{"formula": "Co2Ni3Cu2Al7", "sg": "Amm2", "case": "-2% biaxial strain in the (010) plane", "xc": "r²SCAN", "DOS within ~0.4 eV of EF [states/eV per atom]": 0.352, "total energy per atom referenced to zero strain [meV/atom]": 11.78, "⟨σ∥⟩ (tension positive) [GPa]": -8.261}
{"formula": "ordered ScSe0.2S0.8", "sg": "Immm", "case": "-1% uniaxial strain along [100]", "xc": "HSEsol", "DOS within ~0.2 eV of EF [states/eV per atom]": 0.420, "total energy per atom referenced to zero strain [meV/atom]": 0.485, "uniaxial tensile stress (negative in compression) [GPa]": -0.888}
{"formula": "CuRuAl2", "sg": "P4/mmm", "xc": "vdW-DF-cx", "remark": "doubtful: it includes the strain energy of another functional's geometry", "formation energy [eV atom⁻¹]": -0.45}
{"formula": "Ta3Cr2Mo4", "sg": "P-3m1", "case": "+2.25% uniaxial strain along [1-100]", "xc": "optB88-vdW", "DOS within ~0.2 eV of EF [states/eV per atom]": 0.622}